Calculated properties

We ran PBE0-D3(BJ)//ωB97X-D3(BJ) on gaseous WBr4 (name: tungsten tetrabromide) (remark: the singlet is spin-contaminated, so the true gap is probably about twice this) and found that its E_el(S = 0) − E_el(S = 1) is 0.32 eV. We ran r2SCAN-D4//ωB97X-D3(BJ) on gaseous Ru(allyl)I (name: (allyl)iodoruthenium) (remark: the singlet is spin-contaminated, so the true gap is probably about twice this) and found that its E_el(S = 0) − E_el(S = 1) is 0.36 eV. We ran B2GP-PLYP-D3(BJ)//ωB97X-D3(BJ) on gaseous GaS⁺ (triplet, cation of: gallium monosulfide) (remark: the singlet is spin-contaminated, so the true gap is probably about twice this) and found that its E_el(S = 0) − E_el(S = 1) is 0.44 eV. When gaseous RhCl(CO) (name: carbonylchlororhodium) is calculated with r2SCAN-D4//ωB97X-D3(BJ) (remark: the singlet is spin-contaminated, so the true gap may differ much; a ground state's spin is unsure), the E_el(S = 0) − E_el(S = 1) is 0.22 eV. We ran PBE0-D3(BJ)//ωB97X-D3(BJ) on gaseous Nb(SH)4⁻ (triplet, anion of: tetrakis(sulfanyl)niobium) (remark: the singlet is spin-contaminated, so the true gap may differ much; a ground state's spin is unsure) and found that its E_el(S = 0) − E_el(S = 1) is 0.00 eV. We ran ωB97M-V//ωB97X-D3(BJ) on gaseous PtOF2 (name: difluorooxoplatinum) (remark: the singlet is spin-contaminated, so the true gap is probably about twice this) and found that its E_el(S = 0) − E_el(S = 1) is 0.15 eV. When gaseous Ru(N2) (name: (dinitrogen)ruthenium) is calculated with PBE0-D3(BJ)//ωB97X-D3(BJ) (remark: the singlet is spin-contaminated, so the true gap is probably about twice this), the E_el(S = 0) − E_el(S = 1) is 0.33 eV. When gaseous PtOCl2 (name: dichlorooxoplatinum) is calculated with PBE0-D3(BJ)//ωB97X-D3(BJ) (remark: the singlet is spin-contaminated, so the true gap may differ much; a ground state's spin is unsure), the E_el(S = 0) − E_el(S = 1) is 0.09 eV. When gaseous ReO(OH) (name: hydroxooxorhenium) is calculated with B2GP-PLYP-D3(BJ)//ωB97X-D3(BJ) (remark: the singlet is spin-contaminated, so the true gap is probably about twice this), the E_el(S = 0) − E_el(S = 1) is 0.29 eV. When gaseous VI3 (name: vanadium triiodide) is calculated with PBE0-D3(BJ)//ωB97X-D3(BJ) (remark: the singlet is spin-contaminated, so the true gap is probably about twice this), the E_el(S = 0) − E_el(S = 1) is 0.44 eV. We ran r2SCAN-D4//ωB97X-D3(BJ) on gaseous Ni(O2CH)⁺ (triplet, cation of: (formato)nickel) (remark: the singlet is spin-contaminated, so the true gap may differ much) and found that its E_el(S = 0) − E_el(S = 1) is 0.31 eV. We ran B2GP-PLYP-D3(BJ)//ωB97X-D3(BJ) on gaseous W(CO)2 (name: dicarbonyltungsten) (remark: the singlet is spin-contaminated, so the true gap is probably about twice this) and found that its E_el(S = 0) − E_el(S = 1) is 0.31 eV. When gaseous Se(CF3)⁺ (triplet, cation of: (trifluoromethyl)selenium) is calculated with ωB97M-V//ωB97X-D3(BJ) (remark: the singlet is spin-contaminated, so the true gap is probably about twice this), the E_el(S = 0) − E_el(S = 1) is 0.42 eV. When gaseous NClBr⁻ (triplet, in loosely held pieces, anion of: bromochloronitrogen) is calculated with ωB97M-V//ωB97X-D3(BJ), the E_el(S = 0) − E_el(S = 1) is 0.34 eV. When gaseous Hf(NCO)⁻ (triplet, anion of: (isocyanato)hafnium) is calculated with ωB97M-V//ωB97X-D3(BJ) (remark: the singlet is spin-contaminated, so the true gap is probably about twice this), the E_el(S = 0) − E_el(S = 1) is 0.24 eV. We ran r2SCAN-D4//ωB97X-D3(BJ) on gaseous P(SiH3) (name: (silyl)phosphorus) (remark: the singlet is spin-contaminated, so the true gap is probably about twice this) and found that its E_el(S = 0) − E_el(S = 1) is 0.26 eV. When gaseous RuBr2(CO) (name: dibromo(carbonyl)ruthenium) is calculated with ωB97M-V//ωB97X-D3(BJ) (remark: the singlet is spin-contaminated, so the true gap may differ much), the E_el(S = 0) − E_el(S = 1) is 0.26 eV. When gaseous RuH(PF3)⁺ (triplet, cation of: hydrido(trifluorophosphine)ruthenium) is calculated with PBE0-D3(BJ)//ωB97X-D3(BJ) (remark: the singlet is spin-contaminated, so the true gap is probably about twice this), the E_el(S = 0) − E_el(S = 1) is 0.31 eV. We ran B2GP-PLYP-D3(BJ)//ωB97X-D3(BJ) on gaseous Nb(O)H (name: hydridooxoniobium) (remark: the singlet is spin-contaminated, so the true gap is probably about twice this) and found that its E_el(S = 0) − E_el(S = 1) is 0.27 eV. We ran ωB97M-V//ωB97X-D3(BJ) on gaseous MoCp(OMe)2⁻ (triplet, anion of: (cyclopentadienyl)dimethoxomolybdenum) and found that its E_el(S = 0) − E_el(S = 1) is 0.15 eV. We ran B2GP-PLYP-D3(BJ)//ωB97X-D3(BJ) on gaseous GeI⁻ (triplet, anion of: iodogermylidyne radical) (remark: the singlet is spin-contaminated, so the true gap is probably about twice this) and found that its E_el(S = 0) − E_el(S = 1) is 0.25 eV. We ran PBE0-D3(BJ)//ωB97X-D3(BJ) on gaseous P(OMe) (name: methoxophosphorus) (remark: the singlet is spin-contaminated, so the true gap is probably about twice this) and found that its E_el(S = 0) − E_el(S = 1) is 0.25 eV. When gaseous Mo(NtBu)(NH2)⁻ (triplet, anion of: amido(tert-butylimido)molybdenum) is calculated with r2SCAN-D4//ωB97X-D3(BJ) (remark: the singlet is spin-contaminated, so the true gap is probably about twice this), the E_el(S = 0) − E_el(S = 1) is 0.09 eV. We ran PBE0-D3(BJ)//ωB97X-D3(BJ) on gaseous WF3⁻ (triplet, anion of: tungsten trifluoride) (remark: the singlet is spin-contaminated, so the true gap is probably about twice this) and found that its E_el(S = 0) − E_el(S = 1) is 0.41 eV.